Compound & Symmetry & System & Method & Remark & Result \\
\hline
La$_4$NiSb$_5$ & #14 & - & r²SCAN+rVV10 & - & volume 30.6 Å³/atom \\
GaO$_6$SbTi & #150 & - & r²SCAN+rVV10 & - & magnetic moment 0.00 μB/atom \\
Ca3C3I2 & Cmcm & - & r²SCAN+rVV10 & - & volume 22.1 Å³/atom \\
Fe2AgGe & P3 & - & DFT-r2SCAN & the magnetic order is undecided & magnetic moment 1.05 μB/atom \\
Cu$_2$GeO$_5$Pd & #10 & - & DFT-r2SCAN & - & volume 10.6 Å³/atom \\
Na$_2$NiO$_4$Sc & #2 & - & DFT-r2SCAN & the magnetic order is undecided & magnetic moment 0.00 μB/atom \\
FHNiO & #160 & - & r²SCAN+U+rVV10 & the magnetic order is undecided & magnetic moment 0.00 μB/atom \\
CoGe$_3$Pd$_5$ & #25 & - & DFT-r2SCAN & - & bulk modulus 158 GPa \\
MnN$_4$VZn$_3$ & #31 & - & DFT-r2SCAN & - & density 5.54 g/cm³; energy above competing phases 76 meV/atom; cohesive energy 3.95 eV/atom; states at Fermi level 0.12 per eV per atom \\
ScNbOSe3 & C2/m & - & r²SCAN+rVV10 & - & density 5.97 g/cm³; energy above competing phases 76 meV/atom; cohesive energy 5.47 eV/atom; states at Fermi level 0.04 per eV per atom \\
AgO$_6$SbTe & #163 & (0001) face & DFT-r2SCAN & - & ionization potential 6.04 eV \\
Ba$_3$FeN$_4$Ti & #129 & - & DFT-r2SCAN & - & formation energy -0.96 eV/atom \\
Au$_4$Cs$_4$Rb & #87 & - & DFT-r2SCAN & - & density 4.98 g/cm³; energy above competing phases 64 meV/atom; cohesive energy 2.17 eV/atom; states at Fermi level 0.44 per eV per atom \\
GaWN3 & Pmn21 & - & DFT-r2SCAN & - & volume 10.5 Å³/atom \\
CSi$_3$Ti$_5$ & #193 & - & DFT-r2SCAN & - & magnetic moment 0.00 μB/atom \\
B$_2$Ti$_3$Y$_2$ & #59 & - & DFT-r2SCAN & - & magnetic moment 0.00 μB/atom \\